DFT results

cubic Mo2Ni (Fm-3m, no. 225) / GGA-PBEsol / electronic density of states near the Fermi level (within about 0.2 eV): 1.264 states/eV per atom / average vF: 3.597 10⁵ m/s
IrMn (P4/mmm), -3% uniaxial strain along [110] / GGA-PBE / electronic density of states near the Fermi level (within about 0.2 eV): 0.907 states/eV per atom / average vF: 5.166 10⁵ m/s / spin polarization near the Fermi level: 15.86 %
orthorhombic SnIn3Au4 (Pmm2, no. 25), -1.2% uniaxial deformation along [001] / r2SCAN+rVV10 / electronic density of states near the Fermi level (within about 0.2 eV): 0.301 states/eV per atom / uniaxial normal stress (compression negative): -0.759 GPa
rhombohedral V2Ti3CN4 (R3m, no. 160), +5.4% shear, axes [0001] and [1-100] / GGA-PBEsol / electronic density of states near the Fermi level (within about 0.2 eV): 0.482 states/eV per atom / E_strain: 19.46 meV atom⁻¹ / τ: 12.87 GPa
rutile vanadium(IV) oxide / BLYP / electronic density of states near the Fermi level (within about 0.2 eV): 0.502 states/eV per atom / spin polarization near the Fermi level: 89.94 % / largest on-site spin moment: 0.821 Bohr magnetons
orthorhombic NbRuO4 (Cmmm, no. 65) / SCAN / electronic density of states near the Fermi level (within about 0.2 eV): 0.344 states/eV per atom / spin polarization near the Fermi level: -66.94 % / largest on-site spin moment: 0.959 Bohr magnetons
ZrCl3 (P63/mcm) / PBE+D3(BJ) (remark: doubtful) / electronic density of states near the Fermi level (within about 0.2 eV): 0.386 states/eV per atom
orthorhombic WMoTi2CN (Imm2, no. 44), +1.5% (001) biaxial strain, out-of-plane dimension fixed / GGA-PBE / electronic density of states near the Fermi level (within about 0.2 eV): 0.838 states/eV per atom / E_strain: 9.537 meV atom⁻¹ / direction-averaged in-plane stress σip (positive for tension): 8.086 GPa
InGaSb2 (Cm) / GGA-PBEsol / electronic density of states near the Fermi level (within about 0.2 eV): 0.417 states/eV per atom
Co3NiCu2 (Cm), -2% uniaxial strain along [010] / RPBE / electronic density of states near the Fermi level (within about 0.2 eV): 0.976 states/eV per atom / spin polarization near the Fermi level: -68.11 % / largest on-site spin moment: 1.680 Bohr magnetons
hexagonal Ti2SiPb (P-6m2, no. 187) / GGA-PBEsol / electronic density of states near the Fermi level (within about 0.2 eV): 0.625 states/eV per atom
orthorhombic CoW5 (Cmmm, no. 65) / GGA-PBEsol / electronic density of states near the Fermi level (within about 0.2 eV): 0.907 states/eV per atom / spin polarization near the Fermi level: -18.71 % / largest on-site spin moment: 1.237 Bohr magnetons
orthorhombic NbOS (Cmmm, no. 65), under 9 GPa pressure / LDA / electronic density of states near the Fermi level (within about 0.2 eV): 0.514 states/eV per atom
monoclinic Ru3PdSiGe3 (Pm, no. 6) / r²SCAN / electronic density of states near the Fermi level (within about 0.2 eV): 0.426 states/eV per atom
WNbS4, two-dimensional (2D) nanosheet, under an in-plane biaxial strain of +2% / GFN1-xTB (tight binding) / electronic density of states near the Fermi level (within about 0.2 eV): 0.869 states/eV per atom / E_strain: 7.963 meV atom⁻¹ / mean in-plane stress (σxx + σyy)/2 (negative in compression): 1.840 N/m
orthorhombic SnIn2AgAu4 (Pmm2, no. 25) / GGA-PBE (remark: doubtful: the k-mesh, or the interpolation on it, may be too coarse) / electronic density of states near the Fermi level (within about 0.2 eV): 0.323 states/eV per atom